Calculated properties

Formula; Symmetry; Case; Functional; Remark; Result
HfO2/SiO2 on Si(001); -; "Si atom (bonded to 1 O at 1.61 Å and 3 Si at 2.32 to 2.33 Å; bonded to the added O; 5.6 Å into the Si from the Si/SiO2 interface at the channel's upper face) at interstitial O (charge 0; 6.5 Å into the Si from the Si/SiO2 interface at the channel's upper face) in a stack"; r²SCAN ΔSCF on HSE06 geometries; "atoms' shifts narrowly missed their lab check; one small model of the interface; the frozen core made Si's shifts 12% too large in test molecules"; silicon 2p core-electron binding energy relative to its average inside the Si with the defect absent 0.57 eV
amorphous HfO2 between TiN(001) electrodes; -; "Ti vacancy (in the electrode's outer plane; nearest its centre are N at 2.2 Å, N at 2.2 Å and N at 2.2 Å) in a stack"; PBEsol on r²SCAN geometries; "atoms' shifts narrowly missed their lab check; one small model of the interface; the stack has a lower, rebuilt form"; "defect-induced initial-state N 1s binding-energy shift averaged over 2 atoms 2.2 Å from the defect center (lower-valued of 2 site types at that distance) -0.65 eV; defect-induced N 1s XPS binding energy shift in the initial-state approximation, averaged over the 2 atoms forming the higher-valued of 2 sets located 2.2 Å from the center of the defect -0.55 eV; change in initial-state N 1s binding energy caused by the defect at one atom 2.3 Å from its centre -0.56 eV; change in initial-state O 1s binding energy caused by the defect at one atom 2.3 Å from its centre -0.81 eV; change in initial-state Ti 2p binding energy caused by the defect at one atom 2.7 Å from its centre 0.20 eV; change in initial-state Ti 2p binding energy caused by the defect at one atom 2.8 Å from its centre 0.15 eV"
intermediate of the gas-phase ligand exchange Ru(CH3)Cp(CO)2 + Al(CH3)3 → Ru(CH3)2(CO)2 + Al(CH3)2Cp; -; singlet, with both the old and the new bonds; r²SCAN-D4//ωB97X-D3(BJ); not checked against measurements; ΔH(298 K) relative to separated reactants 32.3 kJ/mol
amorphous phase of In-Ga-Zn-O with 1:1:2 cation stoichiometry; -; "O atom (bonded to 1 In, 1 Ga and 1 Zn; 3.54 Å from the defect) at interstitial H (charge -1; as a hydroxyl; nearest metals Zn at 2.2 Å, In at 2.4 Å, Zn at 2.4 Å, Zn at 2.7 Å and Zn at 3.0 Å)"; HSE06 on r²SCAN geometries; "such values missed their lab check; a learned potential made the glass; it may ionize in a larger cell; metals trap two of the electrons, and in HSE06 such forms are almost never as stable as charge +1"; electric quadrupole coupling constant C_Q of the O-17 nucleus 4.51 MHz
Ga dangling bond with three N back-bonds plus an added H atom near the interface between Si3N4 and the polar faces of GaN; -; 0.6 Å into the GaN from interface 1, the Ga face, (0001), of GaN against Si3N4; TASK; "one site in one model; one charge is only metastable; a lower structure may be missing; the passivant doesn't stay bonded at the defect; a form with H as a separate proton is probably lower; the defect moves or rebonds away from this site; the same calculation in HSE06 missed its lab check"; 0/-1 CTL relative to the GaN VBM 4.67 eV
BN; F-43m; He migration by the interstitial mechanism, path: the lowest for long-range travel, charge 0; PBEsol; not checked against measurements; "diffusion barrier 2.35 eV; volume of migration, defined as +∂Em/∂p 1.5 Å³; dE_m/dε for in-plane biaxial strain, (001) plane (ε > 0 in tension) -56 meV/%; lower limit over orientations of the slope of hopping barrier versus tensile strain, uniaxial loading along [110] -96 meV/%; largest (most positive) strain coefficient of the migration energy among orientations, under uniaxial tension along [110] 40 meV/%"
wurtzite GaN; P63mc; Mg on Ga's site next to Mn on Ga's site, charge 0, spin 3/2, about Cs symmetry, nucleus: Ga with 4 N at 1.93 to 2.01 Å, 3.18 Å from the atom with the most spin; r²SCAN on HSE06 geometries; "the isotropic part lacks core polarization; in a test radical the isotropic part was over 25% off the all-electron value"; "A_iso(⁶⁹Ga) 19.4 MHz; dipolar hyperfine coupling T(⁶⁹Ga) (A∥ = A_iso + 2T) 1.00 MHz"
a-SiO2 at a surface coverage of 4.1 OH/nm²; -; "reaction O-H* + O-Pd(hfac)* → (O)2Pd* + Hhfac (later ligand exchange; following O-H* + Pd(hfac)2 → O-Pd(hfac)* + Hhfac; the grafted Pd is bonded to one O and one OH of the surface), 1.45 nm² cell"; rev-vdW-DF2//r²SCAN+rVV10; "not checked against measurements; may be largely strain; one patch of a glass that a learned potential made"; "energy of the separated products relative to the initial state 3.20 eV; energy change to the adsorbed products, before desorption 1.20 eV; ΔE_des (gaseous product) 2.01 eV"
the reaction cyclo[CCHCH2CH2CHCHCHCH]* → cyclo[CCHCH2CHCHCHCHCH]* + H* on Al/Cu-terminated θ-CuAl2(101); -; -; rev-vdW-DF2; "this method missed its lab check; the barrier may be too low, as DFT didn't follow the whole path"; activation energy (Ea) relative to the adsorbed reactant state 1.31 eV
vacant Si site near the boundary between Si4O5N2 and a Si(001) substrate; -; 2.1 Å into the Si from interface 1, at a site bonded to 4 Si; HSE06; one site in one model; "total spin magnetic moment (q = +1) 1 μB; d(Si–Si), shortest across the vacancy in the +1 charge state 2.51 Å; largest Hirshfeld-projected spin on any one atom, an Si atom, charge state +1 0.50 μB"
TiN(001)/P4mm-KNbO3(001)/TiN(001) capacitor under short-circuit boundary conditions; -; 16 cation planes thick, ending in NbO2 below and KO above, rock-salt TiN strained to fit the film, started as one domain, polarized toward the top interface, polarity named as it started, planes counted from the interface that the polarization points away from; r²SCAN+rVV10; "not checked against measurements; the electrode is strained by up to 6.0%; the film split into two opposed domains, so its polarization and field are only means"; "mean Bader charge per cation in cation plane 13 2.81 e; mean Bader charge per cation in cation plane 14 0.83 e; mean Bader charge per cation in cation plane 15 2.76 e; mean Bader charge per cation in cation plane 16 0.80 e"
gas-phase ligand exchange between ZrCl4 and In(CH3)3 to form Zr(CH3)Cl3 and In(CH3)2Cl; -; -; CCSD(T)//ωB97X-D3(BJ); not checked against measurements; ΔrH(298 K) 27.1 kJ/mol